DFT results

formula; theory; remark; result; lab value
B3 beryllium sulfide; DFT-r2SCAN; -; "a-axis lattice constant 4.869 angstrom; ρ 2.364 g/cm^3; ⟨dNN⟩ 2.108 angstrom; mean nearest-neighbour (NN) distance of sulfur for a coordination number of 4 2.108 angstrom"; a = 4.86 Å (sphalerite, powder), density 2.36 g/cm³ (cubic, 298 K)
corundum-type vanadium(III) oxide; DFT-PBEsol; doubtful; minimum optical phonon frequency ω_min at the Γ point (imaginary modes negative) 228.5 cm⁻¹; -